DFT results

At the HSE06 on r2SCAN geometries level, an O atom (bonded to 1 In and 3 Zn; 2.92 Å from the defect) at an O vacancy (charge +2; the missing O was bonded to 1 In, 1 Ga and 1 Zn; nearest metals Zn at 2.4 Å, In at 2.5 Å, Ga at 2.7 Å, Zn at 3.0 Å and In at 3.2 Å) in low-density a-InGaZnO4 model with ρ = 5.53 g·cm⁻³ (remark: such values missed their lab check; a learned potential made the glass) shows a ¹⁷O C_Q of 2.93 MHz.